gaseous SMe, name: methanethiyl radical | r2SCAN-D4//ωB97X-D3(BJ) (remark: not checked against measurements) | adiabatic IE with rearrangement upon ionization 7.99 eV
gaseous SnCl(NMe2), name: chloro(dimethylamido)tin | G0W0@ωB97X-D3(BJ)//ωB97X-D3(BJ) (remark: not checked against measurements) | ionisation energy of occupied level 2, counted from the highest, degenerate levels grouped 9.5 eV | ionisation energy of occupied level 3, counted from the highest, degenerate levels grouped 11.2 eV | ionisation energy of occupied level 4, counted from the highest, degenerate levels grouped 11.9 eV | ionisation energy of occupied level 5, counted from the highest, degenerate levels grouped 13.3 eV | ionisation energy of occupied level 6, counted from the highest, degenerate levels grouped 14.0 eV | ionisation energy of occupied level 7, counted from the highest, degenerate levels grouped 14.4 eV
substrate-free (01-11) slab of 6 cation planes cut from hexagonal La2O3 (space group P-3m1), (2×1) cell, 3 × (O replaced by 2 F) on each face per 55 Å² cell, indexed on a 3.9 × 3.9 × 6.1 Å cell | PBEsol on r2SCAN+rVV10 geometries (remark: not checked against measurements) | surface energy per unit area (mean of both faces, relative to the crystal and free HF and H2O at 0 K) -1.49 J/m² | energy relative to the bulk hexagonal (P-3m1) phase and free HF and H2O at 0 K -425.2 meV per cation | oxygen-to-fluorine substitution energy of the bare film per O replaced by 2 F (reactant HF, byproduct H2O, negative if favorable) -2.521 eV | absolute value of the vacuum-level discontinuity across the film 0.00 eV
AlN (aluminum nitride), H–Ge complex (H(i)–Ge(Al)), charge +1, spin 1/2, about Cs symmetry, nucleus: N with 4 Al at 1.89 to 1.93 Å and 1 H at 2.10 Å, 2.1 Å from the atom with the most spin | HSE06 (remark: this charge is never the stable one) | isotropic ¹⁴N hfcc 13.6 MHz | ¹⁴N dipolar HFCC A_dip (A∥ = A_iso + 2A_dip) 3.78 MHz | ¹⁴N quadrupole coupling constant e²qQ/h 0.24 MHz | η_Q 0.21 | net unpaired spin inside the atomic Voronoi polyhedron 0.068 electrons | atomic s spin population ρ_s (PAW sphere) 0.005 electrons
oxygen at an interstitial site near the junction of monoclinic-phase HfO2(001) and amorphous SiO2, 0.3 Å into the monoclinic HfO2 from interface 2, bonded to 2 O at charge +2, bonded to 2 Hf + 1 Si at charge -2 | TASK (remark: one site in one model; the same calculation in HSE06 missed its lab check) | effective correlation energy U_eff at charge state -1 -0.55 eV
argutite (germanium dioxide), O-site vacancy (V(O)), N↑ − N↓ equivalent to 0 μB at q = +2 and 1 μB at q = +1 | r²SCAN (remark: one charge is never the lowest (negative U); this method missed its lab check) | transition level ε(+/2+) measured from the VBM 1.71 eV | transition level ε(+/2+) measured down from the CBM 0.80 eV
IrSi (iridium monosilicide) in #62, Zr dissolved, Δμ_i ≤ 0 and vacancy E_f ≥ 0 as the only bounds on the rich limits, no limits from other compounds | PBEsol on r2SCAN geometries (remark: the same calculation in r2SCAN missed its lab check; may not be converged with the cell's size; this route is in doubt) | equilibrium activation energy Q for diffusion via Ir vacancies in the Ir-rich limit, measured from its lowest-energy site 4.89 eV | equilibrium E_a for Ir-vacancy-assisted diffusion from the ground-state site, Si-rich 2.59 eV
decomposition of surface-bound CNH to surface-bound CN and hydrogen adatom on Pt(111) | harmonic transition-state theory on rev-vdW-DF2 (remark: this method missed its lab check on barriers) | log10 of the rate constant of the forward reaction in s⁻¹ at 200 °C 1.8 | log10 of the rate constant of the forward reaction in s⁻¹ at 300 °C 3.7 | log10 of the rate constant of the forward reaction in s⁻¹ at 400 °C 5.0 | log₁₀(k_−1/s⁻¹), reverse step, per site with θ = 1 for each reacting adsorbate, T = 300 °C 7.8
NH4⁺-assisted cleavage by F⁻ of the Ge–Si bond in a GeH(SiH3)2-SiH3 cluster representing SiGe in water, 3 extra explicit H2O, [preassociated etchant] = 1 M, direct route, no adduct | ωB97M-V/C-PCM//B3LYP-D4 (remark: this method missed its lab check; ωB97M-V's barriers for Ge and SiGe are far above those from measured etch rates) | activation free energy at 25 °C (largest rise from the reactants or any earlier minimum) 177.7 kJ/mol | decadic logarithm of the Eyring–Polanyi rate per bond in s⁻¹ at 25 °C with the pre-formed etchant complex at 1 mol dm⁻³ -18.3
diamond(100)-(2×1), with one H on each dimer atom, after adsorbing 15.8 O per nm², 1.01 nm² cell | r2SCAN+rVV10 | avg. Bader charge, added O bonded to 1 C and 1 H -1.18 e | mean d(O–C) for added O coordinated to 1 C and 1 H 1.395 Å | average O–H bond distance of added O atoms bonded to 1 C and 1 H 0.995 Å
NiAl/Zn0.67Mg0.33O/NiAl stack in short circuit ((0001)-oriented wurtzite film, Ni-terminated (001) electrodes), NiAl of CsCl structure type constrained to the film's in-plane cell, ordered alloy 8 cationic layers thick with minority cations along zigzag chains, one domain, sharp interfaces | RPBE on r2SCAN+rVV10 geometries (remark: the same calculation in HSE06 missed its lab check; a band edge is near the Fermi level in r2SCAN+rVV10, so carriers may spill into the film) | electron SBH at the interface on the tail side of the polarization vector -0.10 eV | electron barrier height for polarization directed toward the interface 0.32 eV | p-type Schottky barrier with polarisation pointing away from the interface 1.93 eV | hole SBH at the interface on the head side of the polarization vector 1.51 eV
amorphous oxide with a metal composition of In:Ga:Zn = 1:1:2, O atom (neighbours In at 2.05 Å (which has 6 O), In at 2.08 Å (6 O), In at 2.15 Å (6 O), Zn at 2.49 Å (5 O)), defect-free, melt-quenched sample 5, broadened by 1 eV, energy scale aligned to the experimental peak of ZnO | LAK with a full core hole on r2SCAN geometries (remark: not checked against measurements; a learned potential made the glass) | maximum cross-section σ_max of the 1st of 3 O K-edge absorption peaks 0.96 Mb | σ_peak (O K-edge, 2nd of 3 peaks) 0.93 Mb | σ_peak (O K-edge XAS, peak 3 of 3) 0.57 Mb